{"formula": "Cu(OH) + Cl⁺ dissociation channel of isolated CuCl(OH)⁺", "xc": "ωB97M-V//ωB97X-D3(BJ)", "remark": "not checked against measurements; the double hybrid and the other functionals disagree; unsure, as CCSD(T) disagrees; a ground state's spin is unsure", "energy of dissociation at 0 K [eV]": 5.37}
{"formula": "gas-phase dissociation SiCl4(NHMe2)⁺ (in loosely held pieces) → SiCl3(NHMe2) + Cl⁺", "xc": "ωB97M-V//ωB97X-D3(BJ)", "remark": "not checked against measurements", "energy of dissociation at 0 K [eV]": 9.21}
{"formula": "gas-phase reaction Si₃Cl₈⁻ → SiCl₃SiClSiCl₃ + Cl⁻", "case": "parent molecule: octachlorotrisilane", "xc": "ωB97M-V//ωB97X-D3(BJ)", "remark": "not checked against measurements", "energy of dissociation at 0 K [eV]": 2.53}
{"formula": "gas-phase dissociation AlEt2Cl⁺ → AlEt2 + Cl⁺", "xc": "ωB97M-V//ωB97X-D3(BJ)", "remark": "not checked against measurements", "energy of dissociation at 0 K [eV]": 9.57}